Computed values

TASK on r2SCAN geometries gives Mn-doped 4H-SiC (P6₃mc, 1.3×10²¹ cm⁻³, 2.78% of Si sites substituted) (periodic array of neutral dopants, site beside 4 C (quasi-cubic), at the undoped r2SCAN lattice, site symmetry 3m, no spin-orbit coupling) (remark: not checked against measurements; another form is close in energy, and other methods may prefer it) a valence-band shift ΔE_v relative to the undoped crystal, aligned at the host cores of -0.110 eV, a retained spectral weight at the valence band maximum (VBM) of 82 %, a percentage contribution of manganese to the valence band maximum (VBM) of 1.7 %, a VBM exchange splitting ΔE_ex (minority − majority) of 0.041 eV, a ΔE_CBM (doped minus undoped, host cores aligned) of 0.028 eV and a band-unfolding weight of the CBM state of 86 %.
TASK on r2SCAN geometries predicts that anatase TiO2 (I41/amd) with H on 1.56% of the O sites (9.1×10²⁰ cm⁻³) (periodic array of neutral dopants, at the undoped r2SCAN lattice, no spin-orbit coupling) (remark: not checked against measurements) has a valence-band shift ΔE_v relative to the undoped crystal, aligned at the host cores of -0.052 eV, a retained spectral weight at the valence band maximum (VBM) of 95 %, a percentage contribution of hydrogen to the valence band maximum (VBM) of 0.1 %, a ΔE_CBM (doped minus undoped, host cores aligned) of 0.047 eV, a band-unfolding weight of the CBM state of 99 % and a percentage contribution of hydrogen to the conduction band minimum (CBM) of 0.0 %.
DFT-r2SCAN predicts that cubic BN (F-43m) with Se/(Se+N) = 1.56% (1.3×10²¹ cm⁻³) (periodic array of neutral dopants, at the undoped r2SCAN lattice, no spin-orbit coupling) (remark: not checked against measurements) has a valence-band shift ΔE_v relative to the undoped crystal, aligned at the host cores of 0.076 eV, a retained spectral weight at the valence band maximum (VBM) of 92 %, a percentage contribution of selenium to the valence band maximum (VBM) of 5.5 %, a ΔE_CBM (doped minus undoped, host cores aligned) of -0.129 eV, a band-unfolding weight of the CBM state of 99 % and a percentage contribution of selenium to the conduction band minimum (CBM) of 3.5 %.
TASK on r2SCAN geometries predicts that GaAs (F-43m) at 6.25% Zr occupancy of the Ga site (1.4×10²¹ Zr atoms per cm³) (periodic array of neutral dopants, at the undoped r2SCAN lattice, no spin-orbit coupling) (remark: not checked against measurements) has a valence-band shift ΔE_v relative to the undoped crystal, aligned at the host cores of -0.201 eV, a retained spectral weight at the valence band maximum (VBM) of 90 %, a percentage contribution of zirconium to the valence band maximum (VBM) of 5.1 %, a VBM exchange splitting ΔE_ex (minority − majority) of 0.034 eV, a ΔE_CBM (doped minus undoped, host cores aligned) of 0.136 eV and a band-unfolding weight of the CBM state of 86 %.
DFT-r2SCAN gives GaAlAs2:C (P-4m2, 12.5% of Ga sites, [C] = 1.4×10²¹ cm⁻³) (ordered alloy, periodic array of neutral dopants, at the undoped r2SCAN lattice, no spin-orbit coupling) (remark: not checked against measurements; its carriers are neither clearly free nor bound) a valence-band shift ΔE_v relative to the undoped crystal, aligned at the host cores of -0.020 eV, a retained spectral weight at the valence band maximum (VBM) of 94 % and a percentage contribution of carbon to the valence band maximum (VBM) of 1.0 %.
TASK on r2SCAN geometries predicts that cubic BN (F-43m) with Ge/(Ge+B) = 3.12% (2.7×10²¹ cm⁻³) (periodic array of neutral dopants, at the undoped r2SCAN lattice, no spin-orbit coupling) (remark: not checked against measurements) has a valence-band shift ΔE_v relative to the undoped crystal, aligned at the host cores of -0.074 eV, a retained spectral weight at the valence band maximum (VBM) of 98 %, a percentage contribution of germanium to the valence band maximum (VBM) of 0.9 %, a ΔE_CBM (doped minus undoped, host cores aligned) of -0.269 eV, a band-unfolding weight of the CBM state of 98 % and a percentage contribution of germanium to the conduction band minimum (CBM) of 9.8 %.
DFT-r2SCAN gives AlSb (space group F-43m) doped with 5.4×10²⁰ cm⁻³ Se occupying 3.12% of the Sb sublattice (periodic array of neutral dopants, at the undoped r2SCAN+rVV10 lattice, no spin-orbit coupling) (remark: not checked against measurements; its carriers are neither clearly free nor bound) a valence-band shift ΔE_v relative to the undoped crystal, aligned at the host cores of -0.055 eV, a retained spectral weight at the valence band maximum (VBM) of 97 % and a percentage contribution of selenium to the valence band maximum (VBM) of 0.8 %.
DFT-r2SCAN gives GaN (P63mc) with Pb on 6.25% of the Ga sites (2.7×10²¹ cm⁻³) (periodic array of neutral dopants, at the undoped r2SCAN lattice, no spin-orbit coupling) (remark: not checked against measurements; its carriers are neither clearly free nor bound) a valence-band shift ΔE_v relative to the undoped crystal, aligned at the host cores of 0.015 eV, a retained spectral weight at the valence band maximum (VBM) of 88 %, a percentage contribution of lead to the valence band maximum (VBM) of 2.5 % and a VBM exchange splitting ΔE_ex (minority − majority) of 0.068 eV.
r2SCAN on r2SCAN+rVV10 geometries predicts that 2H-phase WSe2 (P63/mmc) with 2.08% Br-for-Se substitution (dopant concentration 6.7×10²⁰ cm⁻³) (bulk layered crystal, periodic array of neutral dopants, at the undoped r2SCAN+rVV10 lattice, no spin-orbit coupling) (remark: not checked against measurements) has a valence-band shift ΔE_v relative to the undoped crystal, aligned at the host cores of -0.027 eV, a retained spectral weight at the valence band maximum (VBM) of 99 %, a percentage contribution of bromine to the valence band maximum (VBM) of 0.2 %, a ΔE_CBM (doped minus undoped, host cores aligned) of -0.073 eV, a band-unfolding weight of the CBM state of 95 % and a percentage contribution of bromine to the conduction band minimum (CBM) of 1.8 %.
HSE06 on r2SCAN geometries predicts that InAlP2 in the P-4m2 structure with 6.25% substitution of Al by Zn (6.8×10²⁰ cm⁻³) (ordered alloy, periodic array of neutral dopants, at the undoped r2SCAN lattice, no spin-orbit coupling) (remark: not checked against measurements) has a valence-band shift ΔE_v relative to the undoped crystal, aligned at the host cores of 0.115 eV, a retained spectral weight at the valence band maximum (VBM) of 97 %, a percentage contribution of zinc to the valence band maximum (VBM) of 1.3 %, a ΔE_CBM (doped minus undoped, host cores aligned) of 0.068 eV, a band-unfolding weight of the CBM state of 99 % and a percentage contribution of zinc to the conduction band minimum (CBM) of 0.8 %.
LAK on r2SCAN geometries gives Si3Ge in the P-4m2 structure with 3.12% substitution of Ge by Bi (3.8×10²⁰ cm⁻³) (ordered alloy, periodic array of neutral dopants, at the undoped r2SCAN lattice, no spin-orbit coupling) (remark: not checked against measurements) a valence-band shift ΔE_v relative to the undoped crystal, aligned at the host cores of -0.012 eV, a retained spectral weight at the valence band maximum (VBM) of 100 %, a percentage contribution of bismuth to the valence band maximum (VBM) of 1.4 %, a ΔE_CBM (doped minus undoped, host cores aligned) of -0.149 eV, a band-unfolding weight of the CBM state of 84 % and a percentage contribution of bismuth to the conduction band minimum (CBM) of 9.2 %.
TASK on r2SCAN geometries gives MgZnO2 (Pmc21) with Ce on 6.25% of the Mg sites (1.3×10²¹ cm⁻³) (ordered alloy, periodic array of neutral dopants, at the undoped r2SCAN lattice, no spin-orbit coupling) (remark: not checked against measurements) a valence-band shift ΔE_v relative to the undoped crystal, aligned at the host cores of -0.047 eV, a retained spectral weight at the valence band maximum (VBM) of 93 %, a percentage contribution of cerium to the valence band maximum (VBM) of 0.1 %, a VBM exchange splitting ΔE_ex (minority − majority) of 0.000 eV, a ΔE_CBM (doped minus undoped, host cores aligned) of -0.105 eV and a band-unfolding weight of the CBM state of 91 %.
TASK on r2SCAN geometries predicts that InAlP2:Si (P-4m2, 12.5% of In sites, [Si] = 1.4×10²¹ cm⁻³) (ordered alloy, periodic array of neutral dopants, at the undoped r2SCAN lattice, no spin-orbit coupling) (remark: not checked against measurements) has a valence-band shift ΔE_v relative to the undoped crystal, aligned at the host cores of -0.084 eV, a retained spectral weight at the valence band maximum (VBM) of 91 %, a percentage contribution of silicon to the valence band maximum (VBM) of 0.4 %, a ΔE_CBM (doped minus undoped, host cores aligned) of -0.231 eV, a band-unfolding weight of the CBM state of 90 % and a percentage contribution of silicon to the conduction band minimum (CBM) of 9.3 %.
HSE06 on r2SCAN+rVV10 geometries predicts that 2H-phase MoS2 (P63/mmc) with 1.56% As-for-S substitution (dopant concentration 5.8×10²⁰ cm⁻³) (bulk layered crystal, periodic array of neutral dopants, at the undoped r2SCAN+rVV10 lattice, no spin-orbit coupling) (remark: not checked against measurements) has a valence-band shift ΔE_v relative to the undoped crystal, aligned at the host cores of 0.117 eV, a retained spectral weight at the valence band maximum (VBM) of 97 %, a percentage contribution of arsenic to the valence band maximum (VBM) of 1.7 %, a ΔE_CBM (doped minus undoped, host cores aligned) of 0.015 eV, a band-unfolding weight of the CBM state of 98 % and a percentage contribution of arsenic to the conduction band minimum (CBM) of 0.2 %.
TASK on r2SCAN geometries predicts that GaSb (space group F-43m) doped with 2.7×10²⁰ cm⁻³ Sn occupying 1.56% of the Ga sublattice (periodic array of neutral dopants, at the undoped r2SCAN+rVV10 lattice, no spin-orbit coupling) (remark: not checked against measurements) has a valence-band shift ΔE_v relative to the undoped crystal, aligned at the host cores of -0.023 eV, a retained spectral weight at the valence band maximum (VBM) of 100 %, a percentage contribution of tin to the valence band maximum (VBM) of 0.3 %, a ΔE_CBM (doped minus undoped, host cores aligned) of -0.066 eV, a band-unfolding weight of the CBM state of 83 % and a percentage contribution of tin to the conduction band minimum (CBM) of 4.2 %.
HSE06 on r2SCAN geometries predicts that InSb (F-43m) with Ca on 3.12% of the In sites (4.5×10²⁰ cm⁻³) (periodic array of neutral dopants, at the undoped r2SCAN+rVV10 lattice, no spin-orbit coupling) (remark: not checked against measurements) has a valence-band shift ΔE_v relative to the undoped crystal, aligned at the host cores of 0.032 eV, a retained spectral weight at the valence band maximum (VBM) of 97 %, a percentage contribution of calcium to the valence band maximum (VBM) of 1.1 %, a ΔE_CBM (doped minus undoped, host cores aligned) of 0.102 eV, a band-unfolding weight of the CBM state of 90 % and a percentage contribution of calcium to the conduction band minimum (CBM) of 0.1 %.
TASK on r2SCAN geometries predicts that cubic SrTiO3 (Pm-3m) with La/(La+Sr) = 12.5% (2.1×10²¹ cm⁻³) (periodic array of neutral dopants, at the undoped r2SCAN lattice, no spin-orbit coupling) (remark: not checked against measurements; forms that distort the whole host were lower) has a valence-band shift ΔE_v relative to the undoped crystal, aligned at the host cores of -0.141 eV, a retained spectral weight at the valence band maximum (VBM) of 99 %, a percentage contribution of lanthanum to the valence band maximum (VBM) of 0.5 %, a ΔE_CBM (doped minus undoped, host cores aligned) of 0.116 eV, a band-unfolding weight of the CBM state of 100 % and a percentage contribution of lanthanum to the conduction band minimum (CBM) of 0.5 %.
DFT-r2SCAN gives AlN (space group P6_3mc) doped with 6.7×10²⁰ cm⁻³ of S replacing 1.39% of the N atoms (periodic array of neutral dopants, at the undoped r2SCAN lattice, site symmetry m, no spin-orbit coupling) (remark: not checked against measurements) a valence-band shift ΔE_v relative to the undoped crystal, aligned at the host cores of -0.015 eV, a retained spectral weight at the valence band maximum (VBM) of 98 %, a percentage contribution of sulfur to the valence band maximum (VBM) of 1.5 %, a VBM exchange splitting ΔE_ex (minority − majority) of 0.008 eV, a ΔE_CBM (doped minus undoped, host cores aligned) of 0.038 eV and a band-unfolding weight of the CBM state of 84 %.
HSE06 on r2SCAN geometries predicts that 3C-SiC (F-43m) with Mn on 3.12% of the C sites (1.5×10²¹ cm⁻³) (periodic array of neutral dopants, at the undoped r2SCAN lattice, site symmetry m, no spin-orbit coupling) (remark: not checked against measurements; another form is close in energy, and other methods may prefer it) has a valence-band shift ΔE_v relative to the undoped crystal, aligned at the host cores of -0.190 eV, a retained spectral weight at the valence band maximum (VBM) of 58 %, a percentage contribution of manganese to the valence band maximum (VBM) of 20 %, a VBM exchange splitting ΔE_ex (minority − majority) of -0.285 eV, a ΔE_CBM (doped minus undoped, host cores aligned) of 0.242 eV and a band-unfolding weight of the CBM state of 75 %.
r2SCAN on r2SCAN+rVV10 geometries predicts that 2H-WSe2 (P63/mmc) with S on 1% of the Se sites (3.2×10²⁰ cm⁻³) (bulk layered crystal, periodic array of neutral dopants, at the undoped r2SCAN+rVV10 lattice, no spin-orbit coupling) (remark: not checked against measurements) has a valence-band shift ΔE_v relative to the undoped crystal, aligned at the host cores of 0.004 eV, a retained spectral weight at the valence band maximum (VBM) of 100 %, a percentage contribution of sulfur to the valence band maximum (VBM) of 0.4 %, a ΔE_CBM (doped minus undoped, host cores aligned) of 0.004 eV, a band-unfolding weight of the CBM state of 100 % and a percentage contribution of sulfur to the conduction band minimum (CBM) of 0.2 %.
LAK on r2SCAN geometries predicts that α-Ga2O3 (R-3c) with 1.04 % of the O atoms substituted by F, i.e. 6.5×10²⁰ F per cm³ (periodic array of neutral dopants, at the undoped r2SCAN lattice, no spin-orbit coupling) (remark: not checked against measurements) has a valence-band shift ΔE_v relative to the undoped crystal, aligned at the host cores of -0.019 eV, a retained spectral weight at the valence band maximum (VBM) of 97 %, a percentage contribution of fluorine to the valence band maximum (VBM) of 0.0 %, a ΔE_CBM (doped minus undoped, host cores aligned) of -0.058 eV, a band-unfolding weight of the CBM state of 99 % and a percentage contribution of fluorine to the conduction band minimum (CBM) of 0.3 %.
r2SCAN on r2SCAN+rVV10 geometries predicts that 2H-phase MoS2 (P63/mmc) with 1.56% Cl-for-S substitution (dopant concentration 5.8×10²⁰ cm⁻³) (bulk layered crystal, periodic array of neutral dopants, at the undoped r2SCAN+rVV10 lattice, site symmetry m, no spin-orbit coupling) (remark: not checked against measurements; another form is close in energy, and other methods may prefer it) has a valence-band shift ΔE_v relative to the undoped crystal, aligned at the host cores of -0.012 eV, a retained spectral weight at the valence band maximum (VBM) of 99 %, a percentage contribution of chlorine to the valence band maximum (VBM) of 0.2 %, a VBM exchange splitting ΔE_ex (minority − majority) of 0.016 eV, a ΔE_CBM (doped minus undoped, host cores aligned) of -0.019 eV and a band-unfolding weight of the CBM state of 79 %.
DFT-r2SCAN gives BAs (space group F-43m) doped with 5.7×10²⁰ cm⁻³ Ge occupying 1.56% of the As sublattice (periodic array of neutral dopants, at the undoped r2SCAN lattice, no spin-orbit coupling) (remark: not checked against measurements) a valence-band shift ΔE_v relative to the undoped crystal, aligned at the host cores of 0.090 eV, a retained spectral weight at the valence band maximum (VBM) of 96 %, a percentage contribution of germanium to the valence band maximum (VBM) of 2.9 %, a ΔE_CBM (doped minus undoped, host cores aligned) of 0.038 eV, a band-unfolding weight of the CBM state of 99 % and a percentage contribution of germanium to the conduction band minimum (CBM) of 0.5 %.
DFT-r2SCAN gives wurtzite CdS (P63mc) with I on 6.25% of the S sites (1.2×10²¹ cm⁻³) (periodic array of neutral dopants, at the undoped r2SCAN+rVV10 lattice, no spin-orbit coupling) (remark: not checked against measurements) a valence-band shift ΔE_v relative to the undoped crystal, aligned at the host cores of -0.030 eV, a retained spectral weight at the valence band maximum (VBM) of 90 %, a percentage contribution of iodine to the valence band maximum (VBM) of 1.3 %, a ΔE_CBM (doped minus undoped, host cores aligned) of -0.066 eV, a band-unfolding weight of the CBM state of 96 % and a percentage contribution of iodine to the conduction band minimum (CBM) of 1.3 %.
TASK on r2SCAN geometries gives BP (F-43m) at 6.25% Se occupancy of the P site (2.7×10²¹ Se atoms per cm³) (periodic array of neutral dopants, at the undoped r2SCAN lattice, no spin-orbit coupling) (remark: not checked against measurements) a valence-band shift ΔE_v relative to the undoped crystal, aligned at the host cores of -0.153 eV, a retained spectral weight at the valence band maximum (VBM) of 98 %, a percentage contribution of selenium to the valence band maximum (VBM) of 3.1 %, a ΔE_CBM (doped minus undoped, host cores aligned) of -0.163 eV, a band-unfolding weight of the CBM state of 97 % and a percentage contribution of selenium to the conduction band minimum (CBM) of 5.8 %.
HSE06 on r2SCAN geometries gives N-site-doped InN (P63mc, [Te]/([Te]+[N]) = 6.25%, N_Te = 2.0×10²¹ cm⁻³) (periodic array of neutral dopants, at the undoped r2SCAN lattice, no spin-orbit coupling) (remark: not checked against measurements) a valence-band shift ΔE_v relative to the undoped crystal, aligned at the host cores of 0.210 eV, a retained spectral weight at the valence band maximum (VBM) of 56 %, a percentage contribution of tellurium to the valence band maximum (VBM) of 29 %, a ΔE_CBM (doped minus undoped, host cores aligned) of -0.211 eV, a band-unfolding weight of the CBM state of 88 % and a percentage contribution of tellurium to the conduction band minimum (CBM) of 1.5 %.
DFT-r2SCAN predicts that Pb-doped 4H-SiC (P6₃mc, 1.56% of C sites substituted, 7.6×10²⁰ cm⁻³) (periodic array of neutral dopants, site beside 4 Si (hexagonal), at the undoped r2SCAN lattice, site symmetry 3m, no spin-orbit coupling) (remark: not checked against measurements; another form is close in energy, and other methods may prefer it) has a valence-band shift ΔE_v relative to the undoped crystal, aligned at the host cores of -0.136 eV, a retained spectral weight at the valence band maximum (VBM) of 82 %, a percentage contribution of lead to the valence band maximum (VBM) of 1.2 %, a ΔE_CBM (doped minus undoped, host cores aligned) of -0.029 eV, a band-unfolding weight of the CBM state of 90 % and a percentage contribution of lead to the conduction band minimum (CBM) of 2.3 %.
DFT-r2SCAN predicts that Ge (Fd-3m) doped with 1.56 at.% substitutional Be (6.8×10²⁰ cm⁻³) (periodic array of neutral dopants, at the undoped r2SCAN lattice, no spin-orbit coupling, conduction band edge taken at L) (remark: not checked against measurements) has a valence-band shift ΔE_v relative to the undoped crystal, aligned at the host cores of 0.132 eV, a retained spectral weight at the valence band maximum (VBM) of 97 %, a percentage contribution of beryllium to the valence band maximum (VBM) of 1.7 %, a ΔE_CBM (doped minus undoped, host cores aligned) of 0.093 eV, a band-unfolding weight of the CBM state of 96 % and a percentage contribution of beryllium to the conduction band minimum (CBM) of 0.6 %.
DFT-r2SCAN predicts that Ge (Fd-3m) doped with 0.781 at.% substitutional Se (3.4×10²⁰ cm⁻³) (periodic array of neutral dopants, at the undoped r2SCAN lattice, no spin-orbit coupling, conduction band edge taken at L) (remark: not checked against measurements; its carriers are neither clearly free nor bound) has a valence-band shift ΔE_v relative to the undoped crystal, aligned at the host cores of -0.052 eV, a retained spectral weight at the valence band maximum (VBM) of 97 %, a percentage contribution of selenium to the valence band maximum (VBM) of 0.9 %, a ΔE_CBM (doped minus undoped, host cores aligned) of -0.077 eV, a band-unfolding weight of the CBM state of 90 % and a percentage contribution of selenium to the conduction band minimum (CBM) of 1.2 %.
HSE06 on r2SCAN geometries gives BAs (space group F-43m) doped with 5.7×10²⁰ cm⁻³ Sn occupying 1.56% of the B sublattice (periodic array of neutral dopants, at the undoped r2SCAN lattice, no spin-orbit coupling) (remark: not checked against measurements) a valence-band shift ΔE_v relative to the undoped crystal, aligned at the host cores of -0.002 eV, a retained spectral weight at the valence band maximum (VBM) of 98 %, a percentage contribution of tin to the valence band maximum (VBM) of 1.6 %, a ΔE_CBM (doped minus undoped, host cores aligned) of -0.078 eV, a band-unfolding weight of the CBM state of 98 % and a percentage contribution of tin to the conduction band minimum (CBM) of 3.2 %.
HSE06 on r2SCAN geometries gives α-Ga2O3:In (R-3c) with In_Ga on 3.12% of Ga sites, 1.3×10²¹ cm⁻³ (periodic array of neutral dopants, at the undoped r2SCAN lattice, no spin-orbit coupling) (remark: not checked against measurements) a valence-band shift ΔE_v relative to the undoped crystal, aligned at the host cores of -0.005 eV, a retained spectral weight at the valence band maximum (VBM) of 98 %, a percentage contribution of indium to the valence band maximum (VBM) of 1.8 %, a ΔE_CBM (doped minus undoped, host cores aligned) of 0.004 eV, a band-unfolding weight of the CBM state of 100 % and a percentage contribution of indium to the conduction band minimum (CBM) of 2.5 %.
DFT-r2SCAN gives SiGe (space group F-43m) doped with 7.3×10²⁰ cm⁻³ Zn occupying 3.12% of the Si sublattice (ordered alloy, periodic array of neutral dopants, at the undoped r2SCAN lattice, no spin-orbit coupling) (remark: not checked against measurements) a valence-band shift ΔE_v relative to the undoped crystal, aligned at the host cores of 0.258 eV, a retained spectral weight at the valence band maximum (VBM) of 83 %, a percentage contribution of zinc to the valence band maximum (VBM) of 5.9 %, a ΔE_CBM (doped minus undoped, host cores aligned) of 0.085 eV, a band-unfolding weight of the CBM state of 98 % and a percentage contribution of zinc to the conduction band minimum (CBM) of 0.7 %.